r2SCAN predicts that HfNb5N6 (C2/m, no. 12) has a minimum first-shell distance around N of 2.147 Å and a d_max from N to its first coordination shell of 2.376 Å.
r2SCAN gives SiGe2N4 (P21/m, no. 11) a minimum first-shell distance around N of 1.726 Å and a d_max from N to its first coordination shell of 1.853 Å.
PBEsol predicts that InGa5N6 (Cm, no. 8) has a minimum first-shell distance around N of 1.919 Å and a d_max from N to its first coordination shell of 2.120 Å.
PBEsol predicts that ordered Ge2.5Si0.5N4 (Pm, no. 6) has a minimum first-shell distance around N of 1.738 Å and a d_max from N to its first coordination shell of 1.873 Å.
rVV10 predicts that Pb2SiN2Cl2 (C2/m, no. 12) has a minimum first-shell distance around N of 1.636 Å and a d_max from N to its first coordination shell of 1.636 Å.
PBE gives ScInAl4N6 (Cm, no. 8) a minimum first-shell distance around N of 1.896 Å and a d_max from N to its first coordination shell of 2.217 Å.
PBEsol gives Ga5N2As3 (C2, no. 5) a minimum first-shell distance around N of 1.973 Å and a d_max from N to its first coordination shell of 2.028 Å.
PBE predicts that Sc2AlGa3N6 (Cm) has a minimum first-shell distance around N of 1.964 Å and a d_max from N to its first coordination shell of 2.222 Å.
PBE gives In2Ga3AlN6 (Cm, no. 8) a minimum first-shell distance around N of 1.924 Å and a d_max from N to its first coordination shell of 2.191 Å.
PBEsol predicts that Zn6WTeN8 (Pm) has a minimum first-shell distance around N of 1.870 Å and a d_max from N to its first coordination shell of 2.058 Å.
PBEsol predicts that Ca2VN3 (C2/c, no. 15) has a minimum first-shell distance around N of 1.740 Å and a d_max from N to its first coordination shell of 1.859 Å.
PBE predicts that ordered Hf0.75Zr0.25N (C2/m, no. 12) has a minimum first-shell distance around N of 2.245 Å and a d_max from N to its first coordination shell of 2.319 Å.